Simulation summary

Al2N4SnZn [No. 82]; r2SCAN+D3(BJ); mean electron mass 0.23 electron masses
Ca2SnTe3 [Immm]; DFT-LDA; mean electron mass 0.12 electron masses
Ga4SnO8 [C2/m]; DFT-LDA; mean electron mass 0.25 electron masses
SrAl2S4 (strontium thioaluminate) [No. 97]; GGA-PBEsol; mean electron mass 0.46 electron masses